Simulation summary

r2SCAN+D3(BJ) predicts that Nb2Re2S5Te3 in P3m1 (-2% biaxial strain in the (0001) plane) has an average DOS within approximately ±0.4 eV of the Fermi level of 0.685 states/eV per atom, a strain-induced change in total energy of 6.730 meV/atom and an average in-plane stress (tensile positive) of -2.572 GPa. HSE gives Al2InNSb2 in No. 156 (lattice parameters set to InAl2NAs2 values) an average DOS within approximately ±0.4 eV of the Fermi level of 0.228 states/eV per atom. optB86b-vdW predicts that Pd3CoPtNi7 in Pmm2 has an average DOS within approximately ±0.4 eV of the Fermi level of 1.458 states/eV per atom, an electron spin polarization in an energy window around E_F of -62.82 % and a largest local spin magnetic moment μ_spin of 1.877 μ_B. HSEsol predicts that Au2PbSn3Sr3 in No. 1 (ordered, space group Cm, 67% unlike pairs) has an average DOS within approximately ±0.4 eV of the Fermi level of 0.315 states/eV per atom. GGA-PBEsol gives Ag2AsS3SeZn in No. 9 an average DOS within approximately ±0.4 eV of the Fermi level of 0.341 states/eV per atom and an E − E(P1 ordering) of 2.882 meV/atom. DFT-LDA gives AgAuNi8Sn2 in No. 156 an average DOS within approximately ±0.4 eV of the Fermi level of 1.053 states/eV per atom. r²SCAN gives Ge4NdRh6 in No. 187 (at 8 GPa) an average DOS within approximately ±0.4 eV of the Fermi level of 0.375 states/eV per atom. AM05 gives Hg3Ni6TaV2 in No. 65 an average DOS within approximately ±0.4 eV of the Fermi level of 0.981 states/eV per atom. r2SCAN+D3(BJ) gives Se5Ta in No. 63 (under biaxial strain of +1% in the (100) plane, other dimensions fixed) an average DOS within approximately ±0.4 eV of the Fermi level of 0.330 states/eV per atom, a strain-induced change in total energy of 1.114 meV/atom and an average in-plane stress (tensile positive) of 0.681 GPa. DFT-LDA predicts that HfPt2S8Sn in No. 10 (lattice parameters set to TiSnPt2S8 values) (remark: doubtful: it relaxed to a cell whose proportions differ from the given one's by over 8%) has an average DOS within approximately ±0.4 eV of the Fermi level of 0.168 states/eV per atom. DFT-LDA predicts that Co3Mn2Pt3ReV3 in No. 2 (ε_biax = +1.5% in the (100) plane) (remark: doubtful) has an average DOS within approximately ±0.4 eV of the Fermi level of 0.895 states/eV per atom, an electron spin polarization in an energy window around E_F of -3.06 % and a largest local spin magnetic moment μ_spin of 2.033 μ_B. r²SCAN gives Ni3RuY4 in No. 139 (ε_biax = -1.5% in the (001) plane) an average DOS within approximately ±0.4 eV of the Fermi level of 0.576 states/eV per atom, a strain-induced change in total energy of 4.529 meV/atom and an average in-plane stress (tensile positive) of -2.515 GPa. HSE predicts that FeSeO4 in Cmcm (remark: not the ground state; doubtful: it relaxed to a cell whose proportions differ from the given one's by over 8%) has an average DOS within approximately ±0.4 eV of the Fermi level of 0.028 states/eV per atom, an electron spin polarization in an energy window around E_F of -22.26 % and a largest local spin magnetic moment μ_spin of 4.138 μ_B. WC gives Co7Fe2Ni3 in No. 8 an average DOS within approximately ±0.4 eV of the Fermi level of 1.032 states/eV per atom, an electron spin polarization in an energy window around E_F of -53.94 % and a largest local spin magnetic moment μ_spin of 2.538 μ_B. rev-vdW-DF2 predicts that Bi3S3Te2 in No. 139 has an average DOS within approximately ±0.4 eV of the Fermi level of 0.500 states/eV per atom. DFT-LDA predicts that ScZr3Cu4 in P4/mmm has an average DOS within approximately ±0.4 eV of the Fermi level of 1.087 states/eV per atom. GGA-PBEsol predicts that Ag2AuCu5In6Sn2 in No. 42 (ε_biax = +2.4% in the (010) plane) has an average DOS within approximately ±0.4 eV of the Fermi level of 0.309 states/eV per atom and an average in-plane stress (tensile positive) of 2.125 GPa. HISS gives AsMnRu2 in No. 123 (FM configuration) an average DOS within approximately ±0.4 eV of the Fermi level of 0.439 states/eV per atom, an electron spin polarization in an energy window around E_F of 58.49 % and a largest local spin magnetic moment μ_spin of 4.074 μ_B. HSE gives Au8Fe2Nb in No. 12 (lattice parameters set to NbFe2Pd8 values) an average DOS within approximately ±0.4 eV of the Fermi level of 0.303 states/eV per atom, an electron spin polarization in an energy window around E_F of -17.27 % and a largest local spin magnetic moment μ_spin of 3.305 μ_B. rev-vdW-DF2 predicts that As2B7InP6 in No. 156 (under biaxial strain of +1.6% in the (0001) plane, other dimensions fixed) has an average DOS within approximately ±0.4 eV of the Fermi level of 0.126 states/eV per atom, a strain-induced change in total energy of 7.242 meV/atom and an average in-plane stress (tensile positive) of 5.245 GPa. GGA-PBEsol predicts that Al3CoCu8Ti4 in No. 123 (ε_biax = +1.6% in the (001) plane) has an average DOS within approximately ±0.4 eV of the Fermi level of 0.752 states/eV per atom, an electron spin polarization in an energy window around E_F of -6.39 %, a largest local spin magnetic moment μ_spin of 1.275 μ_B and an average in-plane stress (tensile positive) of 1.393 GPa. r²SCAN gives Mn2Pd5Si in No. 55 (remark: not the ground state) an average DOS within approximately ±0.4 eV of the Fermi level of 0.308 states/eV per atom, an electron spin polarization in an energy window around E_F of 8.35 % and a largest local spin magnetic moment μ_spin of 4.226 μ_B. TM gives C4N5O3 in No. 2 (at 4.5 GPa) an average DOS within approximately ±0.4 eV of the Fermi level of 0.201 states/eV per atom. MS0 gives AgCu2O4 in No. 74 (ε_biax = -1.5% in the (010) plane) an average DOS within approximately ±0.4 eV of the Fermi level of 0.413 states/eV per atom.